DFT results

A vacant O site paired with a S-for-O substitution in m-HfO<sub>2</sub> (global-minimum configuration found for each charge state) was studied in HSE06 (remark: not checked against measurements), where its ΔE<sub>f</sub> (q = 0) at a hydrostatic volume change ΔV/V<sub>0</sub> = -1.5% equals 44 meV, its ΔE<sub>f</sub> (q = 0) at a hydrostatic volume change ΔV/V<sub>0</sub> = +1.5% equals -54 meV, its change in defect formation energy at -2% biaxial strain in the (001) plane for charge state 0 equals 485 meV, its change in defect formation energy at +2% biaxial strain in the (001) plane for charge state 0 equals -496 meV, its ΔE<sub>f</sub> (q = 0) at -1% strain under uniaxial stress along [100] equals 14 meV and its ΔE<sub>f</sub> (q = 0) at +1% strain under uniaxial stress along [100] equals -23 meV. A W-for-Hf substitution paired with a N-for-O substitution in ordered Hf<sub>0.5</sub>Zr<sub>0.5</sub>O<sub>2</sub> (space group Pc) (ordered alloy, lowest-energy configuration for each charge state) was studied in HSE06 (remark: the supercell may bias an open shell's anisotropy; not checked against measurements), where its change in defect formation energy at -1.5% volumetric strain under hydrostatic deformation, charge state -1, Fermi level at the VBM equals 3 meV, its change in defect formation energy at +1.5% volumetric strain under hydrostatic deformation, charge state -1, Fermi level at the VBM equals 4 meV, its ΔE<sub>form</sub> (-2% biaxial strain, (001) plane, q = -1, E<sub>F</sub> at VBM) equals -42 meV, its ΔE<sub>form</sub> (+2% biaxial strain, (001) plane, q = -1, E<sub>F</sub> at VBM) equals 35 meV, its ΔE<sub>f</sub> (q = -1, E<sub>F</sub> = E<sub>VBM</sub>) at -1% strain under uniaxial stress along [100] equals -37 meV and its ΔE<sub>f</sub> (q = -1, E<sub>F</sub> = E<sub>VBM</sub>) at +1% strain under uniaxial stress along [100] equals 34 meV. Within HSE06, a Mg-for-Si substitution paired with a Mg-for-Si substitution in 4H-SiC (global-minimum configuration found for each charge state) (remark: the spin is unsure; not checked against measurements) is found to have a change in defect formation energy at -1.5% volumetric strain under hydrostatic deformation, charge state +1, Fermi level at the VBM of 329 meV, a change in defect formation energy at +1.5% volumetric strain under hydrostatic deformation, charge state +1, Fermi level at the VBM of -328 meV, a ΔE<sub>form</sub> (-2% biaxial strain, (001) plane, q = +1, E<sub>F</sub> at VBM) of 773 meV, a ΔE<sub>form</sub> (+2% biaxial strain, (001) plane, q = +1, E<sub>F</sub> at VBM) of -768 meV, a ΔE<sub>form</sub> (-1% strain, uniaxial stress ∥ [100], q = +1, E<sub>F</sub> at VBM, most stable orientation) of 200 meV and a ΔE<sub>form</sub> (+1% strain, uniaxial stress ∥ [100], q = +1, E<sub>F</sub> at VBM, most stable orientation) of -137 meV. B on Mg's site next to Ga on Mg's site in MgO (space group Fm-3m) (in its lowest form at each charge) was studied in HSE06 (remark: not checked against measurements), where its change in defect formation energy at -1.5% volumetric strain under hydrostatic deformation, charge state +2, Fermi level at the VBM equals 41 meV, its change in defect formation energy at +1.5% volumetric strain under hydrostatic deformation, charge state +2, Fermi level at the VBM equals -45 meV, its change in defect formation energy at -2% biaxial strain in the (001) plane, most favorable orientation, charge state +2, Fermi level at the VBM equals 112 meV, its change in defect formation energy at +2% biaxial strain in the (001) plane, most favorable orientation, charge state +2, Fermi level at the VBM equals -76 meV, its ΔE<sub>form</sub> (-1% strain, uniaxial stress ∥ [110], q = +2, E<sub>F</sub> at VBM, most stable orientation) equals 44 meV and its ΔE<sub>form</sub> (+1% strain, uniaxial stress ∥ [110], q = +2, E<sub>F</sub> at VBM, most stable orientation) equals 45 meV. Cd on Ga's site next to interstitial Li in wurtzite GaN (space group P63mc) (in its lowest form at each charge) was studied in HSE06 (remark: not checked against measurements), where its ΔE<sub>f</sub> (q = 0) at a hydrostatic volume change ΔV/V<sub>0</sub> = -1.5% equals 236 meV, its ΔE<sub>f</sub> (q = 0) at a hydrostatic volume change ΔV/V<sub>0</sub> = +1.5% equals -230 meV, its change in defect formation energy at -2% biaxial strain in the (001) plane for charge state 0 equals 453 meV, its change in defect formation energy at +2% biaxial strain in the (001) plane for charge state 0 equals -450 meV, its change in defect formation energy at -1% strain under uniaxial stress along [100] for charge state 0, most favorable orientation equals 70 meV and its change in defect formation energy at +1% strain under uniaxial stress along [100] for charge state 0, most favorable orientation equals -81 meV. Within HSE06, Os on a lattice site in diamond-cubic Ge (global-minimum configuration found for each charge state) is found to have a ΔE<sub>f</sub> (q = 0) at a hydrostatic volume change ΔV/V<sub>0</sub> = -1.5% of -24 meV, a ΔE<sub>f</sub> (q = 0) at a hydrostatic volume change ΔV/V<sub>0</sub> = +1.5% of 25 meV, a ΔE<sub>f</sub> at -2% biaxial strain in the (001) plane, lowest-energy defect orientation, q = 0 of -54 meV, a ΔE<sub>f</sub> at +2% biaxial strain in the (001) plane, lowest-energy defect orientation, q = 0 of 34 meV, a change in defect formation energy at -1% strain under uniaxial stress along [110] for charge state 0, most favorable orientation of -12 meV and a change in defect formation energy at +1% strain under uniaxial stress along [110] for charge state 0, most favorable orientation of 9 meV. Within HSE06, a Pd-for-Ga substitution in CuAu-type In<sub>0.5</sub>Ga<sub>0.5</sub>As (ordered alloy, lowest-energy configuration for each charge state) (remark: the spin is unsure; not checked against measurements) is found to have a ΔE<sub>f</sub> (q = 0) at a hydrostatic volume change ΔV/V<sub>0</sub> = -1.5% of -19 meV, a ΔE<sub>f</sub> (q = 0) at a hydrostatic volume change ΔV/V<sub>0</sub> = +1.5% of 18 meV, a change in defect formation energy at -2% biaxial strain in the (001) plane for charge state 0 of 165 meV, a change in defect formation energy at +2% biaxial strain in the (001) plane for charge state 0 of -154 meV, a change in defect formation energy at -1% strain under uniaxial stress along [100] of the tetragonal cell for charge state 0, most favorable orientation of 2 meV and a change in defect formation energy at +1% strain under uniaxial stress along [100] of the tetragonal cell for charge state 0, most favorable orientation of -72 meV. Within HSE06, a C interstitial defect in ZB GaAs (global-minimum configuration found for each charge state) is found to have a change in defect formation energy at -1.5% volumetric strain under hydrostatic deformation, charge state +1, Fermi level at the VBM of 101 meV, a change in defect formation energy at +1.5% volumetric strain under hydrostatic deformation, charge state +1, Fermi level at the VBM of -99 meV, a change in defect formation energy at -2% biaxial strain in the (001) plane, most favorable orientation, charge state +1, Fermi level at the VBM of -93 meV, a change in defect formation energy at +2% biaxial strain in the (001) plane, most favorable orientation, charge state +1, Fermi level at the VBM of -176 meV, a ΔE<sub>form</sub> (-1% strain, uniaxial stress ∥ [110], q = +1, E<sub>F</sub> at VBM, most stable orientation) of -33 meV and a ΔE<sub>form</sub> (+1% strain, uniaxial stress ∥ [110], q = +1, E<sub>F</sub> at VBM, most stable orientation) of -45 meV. Within HSE06, a Zn-for-B substitution in cubic BAs (global-minimum configuration found for each charge state) (remark: not checked against measurements) is found to have a change in defect formation energy at -1.5% volumetric strain under hydrostatic deformation, charge state -1, Fermi level at the VBM of 200 meV, a change in defect formation energy at +1.5% volumetric strain under hydrostatic deformation, charge state -1, Fermi level at the VBM of -196 meV, a change in defect formation energy at -2% biaxial strain in the (001) plane, most favorable orientation, charge state -1, Fermi level at the VBM of 292 meV, a change in defect formation energy at +2% biaxial strain in the (001) plane, most favorable orientation, charge state -1, Fermi level at the VBM of -597 meV, a ΔE<sub>form</sub> (-1% strain, uniaxial stress ∥ [110], q = -1, E<sub>F</sub> at VBM, most stable orientation) of 28 meV and a ΔE<sub>form</sub> (+1% strain, uniaxial stress ∥ [110], q = -1, E<sub>F</sub> at VBM, most stable orientation) of -147 meV. A Zr-for-Ga substitution paired with a N-for-O substitution in β-Ga<sub>2</sub>O<sub>3</sub> (global-minimum configuration found for each charge state) was studied in HSE06 (remark: the pair may not be bound; the supercell may bias an open shell's anisotropy; not checked against measurements), where its change in defect formation energy at -1.5% volumetric strain under hydrostatic deformation, charge state +1, Fermi level at the VBM equals 178 meV, its change in defect formation energy at +1.5% volumetric strain under hydrostatic deformation, charge state +1, Fermi level at the VBM equals -175 meV, its ΔE<sub>form</sub> (-2% biaxial strain, (001) plane, q = +1, E<sub>F</sub> at VBM) equals 438 meV, its ΔE<sub>form</sub> (+2% biaxial strain, (001) plane, q = +1, E<sub>F</sub> at VBM) equals -337 meV, its ΔE<sub>f</sub> (q = +1, E<sub>F</sub> = E<sub>VBM</sub>) at -1% strain under uniaxial stress along [100] equals 55 meV and its ΔE<sub>f</sub> (q = +1, E<sub>F</sub> = E<sub>VBM</sub>) at +1% strain under uniaxial stress along [100] equals -53 meV. Within HSE06, a Zr-for-Al substitution paired with a Ca-for-Al substitution in w-AlN (global-minimum configuration found for each charge state) (remark: not checked against measurements) is found to have a ΔE<sub>f</sub> (q = 0) at a hydrostatic volume change ΔV/V<sub>0</sub> = -1.5% of 410 meV, a ΔE<sub>f</sub> (q = 0) at a hydrostatic volume change ΔV/V<sub>0</sub> = +1.5% of -400 meV, a change in defect formation energy at -2% biaxial strain in the (001) plane for charge state 0 of 1007 meV, a change in defect formation energy at +2% biaxial strain in the (001) plane for charge state 0 of -1034 meV, a change in defect formation energy at -1% strain under uniaxial stress along [100] for charge state 0, most favorable orientation of 177 meV and a change in defect formation energy at +1% strain under uniaxial stress along [100] for charge state 0, most favorable orientation of -188 meV. F on O's site next to Zr on Si's site in α-quartz SiO2 (space group P3221) (in its lowest form at each charge) was studied in HSE06 (remark: not checked against measurements), where its change in defect formation energy at -1.5% volumetric strain under hydrostatic deformation, charge state +1, Fermi level at the VBM equals 29 meV, its change in defect formation energy at +1.5% volumetric strain under hydrostatic deformation, charge state +1, Fermi level at the VBM equals -20 meV, its ΔE<sub>form</sub> (-2% biaxial strain, (001) plane, q = +1, E<sub>F</sub> at VBM) equals 80 meV, its ΔE<sub>form</sub> (+2% biaxial strain, (001) plane, q = +1, E<sub>F</sub> at VBM) equals -23 meV, its ΔE<sub>form</sub> (-1% strain, uniaxial stress ∥ [100], q = +1, E<sub>F</sub> at VBM, most stable orientation) equals -31 meV and its ΔE<sub>form</sub> (+1% strain, uniaxial stress ∥ [100], q = +1, E<sub>F</sub> at VBM, most stable orientation) equals -50 meV. An O self-interstitial paired with a Hf-for-Al substitution in sapphire (Al<sub>2</sub>O<sub>3</sub>) (global-minimum configuration found for each charge state) was studied in HSE06 (remark: not checked against measurements), where its change in defect formation energy at -1.5% volumetric strain under hydrostatic deformation, charge state +1, Fermi level at the VBM equals 473 meV, its change in defect formation energy at +1.5% volumetric strain under hydrostatic deformation, charge state +1, Fermi level at the VBM equals -458 meV, its ΔE<sub>form</sub> (-2% biaxial strain, (001) plane, q = +1, E<sub>F</sub> at VBM) equals 1163 meV, its ΔE<sub>form</sub> (+2% biaxial strain, (001) plane, q = +1, E<sub>F</sub> at VBM) equals -867 meV, its ΔE<sub>form</sub> (-1% strain, uniaxial stress ∥ [100], q = +1, E<sub>F</sub> at VBM, most stable orientation) equals 83 meV and its ΔE<sub>form</sub> (+1% strain, uniaxial stress ∥ [100], q = +1, E<sub>F</sub> at VBM, most stable orientation) equals -289 meV. A H interstitial defect paired with Be on a lattice site in diamond (C) (global-minimum configuration found for each charge state) was studied in HSE06, where its ΔE<sub>f</sub> (q = 0) at a hydrostatic volume change ΔV/V<sub>0</sub> = -1.5% equals 271 meV, its ΔE<sub>f</sub> (q = 0) at a hydrostatic volume change ΔV/V<sub>0</sub> = +1.5% equals -271 meV, its ΔE<sub>f</sub> at -2% biaxial strain in the (001) plane, lowest-energy defect orientation, q = 0 equals 524 meV, its ΔE<sub>f</sub> at +2% biaxial strain in the (001) plane, lowest-energy defect orientation, q = 0 equals -725 meV, its change in defect formation energy at -1% strain under uniaxial stress along [110] for charge state 0, most favorable orientation equals 79 meV and its change in defect formation energy at +1% strain under uniaxial stress along [110] for charge state 0, most favorable orientation equals -208 meV. A Ti-for-Zr substitution paired with a F-for-O substitution in monoclinic ZrO<sub>2</sub> (space group P2<sub>1</sub>/c) (global-minimum configuration found for each charge state) was studied in HSE06 (remark: the supercell may bias an open shell's anisotropy; not checked against measurements), where its change in defect formation energy at -1.5% volumetric strain under hydrostatic deformation, charge state -1, Fermi level at the VBM equals 18 meV, its change in defect formation energy at +1.5% volumetric strain under hydrostatic deformation, charge state -1, Fermi level at the VBM equals -5 meV, its ΔE<sub>form</sub> (-2% biaxial strain, (001) plane, q = -1, E<sub>F</sub> at VBM) equals 132 meV, its ΔE<sub>form</sub> (+2% biaxial strain, (001) plane, q = -1, E<sub>F</sub> at VBM) equals -117 meV, its ΔE<sub>f</sub> (q = -1, E<sub>F</sub> = E<sub>VBM</sub>) at -1% strain under uniaxial stress along [100] equals 48 meV and its ΔE<sub>f</sub> (q = -1, E<sub>F</sub> = E<sub>VBM</sub>) at +1% strain under uniaxial stress along [100] equals -49 meV.